DFT results

compound  space group  system  method  remark  ΔE_f [eV]
Hf3TaNi2  Fmm2  neutral V_Hf (next to 7 Hf, 4 Ni and 4 Ta), pure-element reservoirs, 36-atom supercell  r2SCAN meta-GGA  -  2.09
La2AgIr3Ge4  C222  neutral La_i, pure-element reservoirs, 30-atom supercell  r2SCAN meta-GGA  -  3.93
W3MoSe7Te  Pm  neutral V_W (site 3 of 3), pure-element reservoirs, 24-atom supercell  optB88-vdW  doubtful: it includes the strain energy of another functional's geometry  4.07
Hf2ZrTiO8  P-42m  neutral Hf vacancy, 24-atom cell, from the pure elements  optB86b-vdW  doubtful: it includes the strain energy of another functional's geometry  17.08